First-principles data

formula, symmetry, case, theory, result
rhombohedral Sr₄Pt₂Pd, "R3̄m, No. 166", -, PET-OMat-S (machine-learned potential), elastic constant C44 21.48 GPa; highest Gamma-point phonon wavenumber of the calculated cell 135.2 cm-1; Hill-averaged Poisson ratio 0.299; longitudinal wave velocity of the polycrystalline aggregate 3.016 km/s; polycrystalline transverse sound velocity 1.616 km/s; elastic-constant Debye temperature T_D 174.7 K
tetragonal LaY₂InO, "P4/mmm, No. 123", "neutral lanthanum on the indium site (La_In), simulation box of 30 atoms", HSE06 hybrid DFT, density of states N(E) averaged over approximately E_F ± 0.4 eV 0.562 states/eV per atom
rhombohedral SrCaRhGa, "R3m, No. 160", "(112̄0) face, thickness t = 8.5 Å", DFT (PBEsol), surface energy σ 0.8 J/m²
orthorhombic RbAuCdS₂, "Pcca, No. 54", "(001) face, thickness t = 10.4 Å", r2SCAN meta-GGA, EA 2.9 eV
monoclinic Cs₂TeO₂F₄, "C2/m, No. 12", -, r2SCAN meta-GGA, V/N 19 A^3/atom
trigonal PtTe₂ (platinum ditelluride), "P3̄m1, No. 164", "sulfur substituting for tellurium (S_Te), 1-in-18 replacement", vdW-DF-cx, density of states N(E) averaged over approximately E_F ± 0.4 eV 0.382 states/eV per atom
Mg5TiIr6, Immm, "(001) surface, 6.5 Å film", HSE06 hybrid DFT, electron work function 4.3 eV
tetragonal V₃Ta₂NbC₆, "P4mm, No. 99", -, r2SCAN meta-GGA, density of states N(E) averaged over approximately E_F ± 0.4 eV 0.454 states/eV per atom
rhombohedral Na₄AgCl₅, "R3̄m, No. 166", "(112̄0) face, thickness t = 4.0 Å", HSE12, E_vac − E_VBM 6.8 eV
Cd6Zn2SSe7, P3m1, "neutral Cd vacancy (site 4 of 6), 48-atom cell, from the pure elements", DFT (PBEsol), defect formation energy 3.0 eV
MgZrZn₂, -, "(110) surface slab, thickness ≈ 12 Å, Hf substituted for the outermost Mg", HSE12s, density of states N(E) averaged over approximately E_F ± 0.2 eV 0.530 states/eV per atom
trigonal SrMg₂As₂, "P3̄m1, No. 164", "(112̄0) face, thickness t = 4.4 Å", vdW-DF-cx, calculated band gap 1.7 eV
Sc2S2Te, Immm, "(010) surface, 10.1 Å film", DFT-LDA, E_vac − E_VBM 5.8 eV
triclinic PdGaF₆, "P1̄, No. 2", "(010) face, thickness t = 11.2 Å", r2SCAN meta-GGA, average distance from each atom to its closest neighbor 1.883 Å; separation of the film's two opposite outermost atomic planes 10.75 Å; shortest interatomic distance 1.750 Å
rhombohedral Mg₃ZrCu₄, "R3̄m, No. 166", "molybdenum substituting for zirconium (Mo_Zr), 1-in-4 replacement", r2SCAN meta-GGA, lattice parameter a 4.423 Å; c-axis length 21.92 Å; mean distance between the dopant and its 8 nearest neighbours 2.594 Å; relative variation of the volume per atom -1.771 %
tetragonal Mg₂SSe, "I4̄2d, No. 122", "(110) face, thickness t = 10.2 Å", GAM, calculated band gap 2.8 eV